CoNi2Al2, (001) film, thickness ≈ 7 Å, indices referred to the ordered cell, Pt substituted for the outermost Ni; PBEsol+SOC; N(E) within ~0.2 eV of EF: 0.398 states/eV per atom
SrTl, (110) film, film thickness ~8 Å; HSE06 hybrid DFT; calculated band gap Eg: 0.00 eV